Calculations on ruthenium (Ru) (+3% strain applied along the [0001] axis) with GFN1-xTB (tight binding) (remark: without LO-TO splitting) yield a highest optical phonon frequency at Γ of 139 cm-1.
With PBEsol, we obtain for Na2Li2SSe (No. 99) a CBM effective mass of 0.27 m0.